Computed values

## CdY2Ag (P4/mmm), biaxial ε∥ = +2.4%, (001) plane
HSE06 results
DOS within ~0.2 eV of EF: 0.568 states/eV per atom
⟨vF⟩: 5.529 10⁵ m/s
⟨σ∥⟩ (tension positive): 2.834 GPa

## Ge3Sc2SeTe5 (R3m)
r2SCAN+rVV10 results
density ρ: 5.585 g cm⁻³
avg. NN distance rNN: 2.788 Å
a-axis lattice constant: 4.031 Å
cell parameter along the c axis: 64.95 Å
mean bond length between the Sc site and its 6 nearest neighbours: 2.913 Å

## Mn3HgTe4 (P1)
PBEsol results
electron effective mass: 0.71 m_e

## KCaBr3 (Cmcm), biaxial ε∥ = -0.75%, (001) plane
HSE06 results
volume per atom: 32.8 Å³ per atom